Simulation summary

[HSE06 hybrid DFT] 4H-silicon carbide, Si-on-C antisite defect paired with a substitutional O impurity at the C site (Si_C–O_C), most favourable atomic arrangement for each defect charge (remark: not checked against measurements): lowest eigenvalue of the elastic dipole tensor in charge state +2, with the Fermi level at the VBM (positive for lattice expansion) = 11.5 eV, middle of the three eigenvalues of the elastic dipole P, charge state q = +2, Fermi level pinned at the VBM, P > 0 for expansion = 22.8 eV, largest elastic dipole eigenvalue at charge +2, Fermi energy at the valence-band maximum (positive if the lattice expands) = 30.7 eV
[r2SCAN meta-GGA] alpha-Al2O3 (R-3c), Cl on O's site next to Si on Al's site, in its lowest form at each charge (remark: the pair may not be bound; not checked against measurements): lowest eigenvalue of the elastic dipole tensor in charge state +2, with the Fermi level at the VBM (positive for lattice expansion) = 8.0 eV, middle of the three eigenvalues of the elastic dipole P, charge state q = +2, Fermi level pinned at the VBM, P > 0 for expansion = 10.8 eV, largest elastic dipole eigenvalue at charge +2, Fermi energy at the valence-band maximum (positive if the lattice expands) = 31.1 eV
[DD-r2SCAN] silicon, Zn at a substitutional site paired with Sb at a substitutional site (Zn_Si–Sb_Si), most favourable atomic arrangement for each defect charge: lowest eigenvalue of the elastic dipole tensor in charge state -1, with the Fermi level at the VBM (positive for lattice expansion) = 7.1 eV, middle of the three eigenvalues of the elastic dipole P, charge state q = -1, Fermi level pinned at the VBM, P > 0 for expansion = 8.0 eV, largest elastic dipole eigenvalue at charge -1, Fermi energy at the valence-band maximum (positive if the lattice expands) = 8.0 eV
[r2SCAN meta-GGA] gallium arsenide, substitutional Si impurity at the Ga site paired with a substitutional Be impurity at the Ga site (Si_Ga–Be_Ga), most favourable atomic arrangement for each defect charge: lowest eigenvalue of the elastic dipole tensor in charge state 0 (positive for lattice expansion) = -7.1 eV, second-largest principal component of the elastic dipole tensor for charge state 0 (positive if the defect expands the lattice) = -7.1 eV, P_1 in the 0 charge state (elastic dipole principal values ordered P_1 ≥ P_2 ≥ P_3, positive for dilatation of the crystal) = -7.0 eV
[DD-r2SCAN] baddeleyite (zirconia), substitutional Ge impurity at the Zr site paired with a substitutional Al impurity at the Zr site (Ge_Zr–Al_Zr), most favourable atomic arrangement for each defect charge (remark: not checked against measurements): lowest eigenvalue of the elastic dipole tensor in charge state -1, with the Fermi level at the VBM (positive for lattice expansion) = -21.9 eV, middle of the three eigenvalues of the elastic dipole P, charge state q = -1, Fermi level pinned at the VBM, P > 0 for expansion = -8.8 eV, largest elastic dipole eigenvalue at charge -1, Fermi energy at the valence-band maximum (positive if the lattice expands) = 1.0 eV
[DD-r2SCAN] baddeleyite-type hafnium oxide, interstitial Li atom paired with a substitutional Ti impurity at the Hf site (Liᵢ–Ti_Hf), most favourable atomic arrangement for each defect charge (remark: not checked against measurements): lowest eigenvalue of the elastic dipole tensor in charge state +1, with the Fermi level at the VBM (positive for lattice expansion) = -11.2 eV, middle of the three eigenvalues of the elastic dipole P, charge state q = +1, Fermi level pinned at the VBM, P > 0 for expansion = -0.9 eV, largest elastic dipole eigenvalue at charge +1, Fermi energy at the valence-band maximum (positive if the lattice expands) = 1.0 eV
[DD-r2SCAN] monoclinic gallium oxide, substitutional Zn impurity at the Ga site paired with a substitutional Fe impurity at the Ga site (Zn_Ga–Fe_Ga), most favourable atomic arrangement for each defect charge (remark: the supercell may bias an open shell's anisotropy; not checked against measurements): lowest eigenvalue of the elastic dipole tensor in charge state 0 (positive for lattice expansion) = -0.2 eV, second-largest principal component of the elastic dipole tensor for charge state 0 (positive if the defect expands the lattice) = 2.4 eV, P_1 in the 0 charge state (elastic dipole principal values ordered P_1 ≥ P_2 ≥ P_3, positive for dilatation of the crystal) = 4.3 eV
[GGA-PBEsol] Ta (Im-3m), Zr on Ta's site next to a vacancy of Ta, in the lowest form on its migration path (remark: this method missed its lab check): lowest eigenvalue of the elastic dipole tensor (positive for lattice expansion) = -9.4 eV, median of the three elastic dipole tensor eigenvalues (positive when the crystal tends to expand) = -3.7 eV, largest eigenvalue of the defect force-dipole tensor (positive when the defect expands the lattice) = -3.7 eV